LaFCl2 (C2/c, No. 15) by SCAN0 -> theoretical E_g^dir 7.816 eV
Ag2ZnSnS4 (silver zinc tin sulfide) (I-4, No. 82) by r²SCAN -> V/N 23.0 Å³ per atom
Ca2TiGeO6 (Fm-3m, No. 225) by rigid-ion Morse (force field) -> shear modulus (VRH average) 114.1 GPa, E_VRH 286.5 GPa, C11 311.4 GPa, C12 137.7 GPa, C44 136.9 GPa, polycrystalline Poisson's ratio ν (Hill average) 0.256
CaSn2O5 (Cmcm) by SevenNet-l3i5 (machine-learned potential) -> V/N 14.8 Å³ per atom
CaLaPt (Cmcm, No. 63) by optB86b-vdW -> density of electronic states g(E) within roughly 0.2 eV on either side of the Fermi level 0.835 states/eV per atom
Ta2PtPd (Cmmm, No. 65) by BEEF-vdW -> V/N 16.6 Å³ per atom
CaBi2SnO6 (R3, No. 146) by MACE-MPA-0 (machine-learned potential) -> C44 29.11 GPa, polycrystalline Poisson's ratio ν (Hill average) 0.364, longitudinal sound velocity v_l (polycrystalline) 3.851 km/s, polycrystalline transverse sound velocity 1.783 km/s, elastic Debye temperature θ_D 240.8 K
Pd3Se2 (R32, No. 155) by HSEsol -> bulk modulus 109 GPa